Computed values

PET-OMAD-S (machine-learned potential) gives Zr3C2 (R-3c) a V/N of 15 Å³/atom.
r²SCAN gives AgAl$_4$ (#166) (keeping the CoAl$_4$ lattice) an electronic DOS in a window of about ±0.2 eV centered on the Fermi energy of 0.294 states/eV per atom.
PBEsol predicts that PbSn$_2$ZnS$_4$ (#8) (+3% equibiaxial strain in (100), other strain components zero) (remark: doubtful) has a total (electronic + ionic) dielectric constant of 31.
PBEsol gives BaScSi (#129) a V/N of 28 Å³/atom.